silver zinc tin sulfide [Pc], biaxially strained by +0.75% in the (001) plane
functional: PET-MAD-S 1.6 (machine-learned potential)
lowest zone-center optical phonon frequency (negative if imaginary): 29.24 1/cm